Computed values

We ran HSE06 on r²SCAN geometries on a Zn atom (bonded to 4 O at 1.87 to 2.08 Å) in melt-quenched amorphous InGaZnO₄ (quench rate 3 K/ps) (defect-free, melt-quenched sample 5) (remark: such values missed their lab check; a learned potential made the glass) and found that its C_Q(⁶⁷Zn) is -28.8 MHz.
We ran HSE06 on r²SCAN geometries on a Zn atom (bonded to 4 O; 3.95 Å from the defect) at an O vacancy holding one H (charge +1; as H on metal; the missing O was bonded to 1 In, 1 Ga and 1 Zn; nearest metals In at 1.8 Å, Zn at 2.5 Å, Ga at 2.6 Å, In at 3.2 Å and Zn at 3.4 Å) in amorphous phase of In-Ga-Zn-O with 1:1:4 cation stoichiometry (remark: such values missed their lab check; a learned potential made the glass) and found that its C_Q(⁶⁷Zn) is 11.7 MHz.
We ran HSE06 on r²SCAN geometries on a Zn atom (bonded to 4 O; 2.87 Å from the defect) at an O vacancy holding one H (charge +1; as H on metal; the missing O was bonded to 1 In, 1 Ga and 2 Zn; nearest metals Zn at 1.6 Å, In at 2.0 Å, Ga at 2.5 Å, Zn at 3.1 Å and Zn at 3.3 Å) in amorphous phase of In-Ga-Zn-O with 1:1:2 cation stoichiometry (remark: such values missed their lab check; a learned potential made the glass; includes a lasting rearrangement of the glass) and found that its C_Q(⁶⁷Zn) is -36.5 MHz.
When a Zn atom (bonded to 5 O; 3.81 Å from the defect) at an O vacancy (charge +2; the missing O was bonded to 2 In and 2 Zn; nearest metals In at 2.4 Å, Zn at 2.7 Å, In at 2.8 Å, Zn at 3.2 Å and In at 3.6 Å) in amorphous phase of In-Ga-Zn-O with 2:1:2 cation stoichiometry is calculated with r2SCAN (remark: such values missed their lab check; a learned potential made the glass; includes a lasting rearrangement of the glass), the C_Q(⁶⁷Zn) is -17.7 MHz and the asymmetry parameter η of the electric field gradient tensor is 0.44.
When a Zn atom (bonded to 4 O; to 3 O without the defect; 2.39 Å from the defect) at interstitial H (charge +1; as a hydroxyl; nearest metals Zn at 2.4 Å, In at 2.4 Å, Zn at 2.6 Å, Ga at 2.7 Å and Zn at 2.9 Å) in amorphous phase of In-Ga-Zn-O with 2:2:1 cation stoichiometry is calculated with LAK on r²SCAN geometries (remark: such values missed their lab check; a learned potential made the glass), the C_Q(⁶⁷Zn) is 23.4 MHz.
We ran r2SCAN on a Zn atom (bonded to 3 O; to 4 O without the defect; 2.47 Å from the defect) at an O vacancy (charge +2; the missing O was bonded to 1 In and 3 Zn; nearest metals Zn at 2.0 Å, Zn at 2.2 Å, Zn at 2.5 Å, In at 2.6 Å and Zn at 3.4 Å) in a-InZnO (In:Zn = 1:1) (remark: such values missed their lab check; a learned potential made the glass) and found that its C_Q(⁶⁷Zn) is 48.7 MHz and its asymmetry parameter η of the electric field gradient tensor is 0.60.
When a Zn atom (bonded to 4 O; 3.98 Å from the defect) at an O vacancy (charge 0; the missing O was bonded to 1 In and 3 Zn; nearest metals In at 1.7 Å, Zn at 1.8 Å, Zn at 1.9 Å, Zn at 2.3 Å and Zn at 3.4 Å) in amorphous In-Zn oxide (In:Zn = 1:3) is calculated with HSE06 on r²SCAN geometries (remark: such values missed their lab check; a learned potential made the glass), the C_Q(⁶⁷Zn) is 12.5 MHz.
We ran r2SCAN on a Zn atom (bonded to 4 O at 1.91 to 1.98 Å) in a-InZnO (In:Zn = 1:2) (defect-free, melt-quenched sample 1) (remark: such values missed their lab check; a learned potential made the glass) and found that its C_Q(⁶⁷Zn) is 13.3 MHz and its asymmetry parameter η of the electric field gradient tensor is 0.30.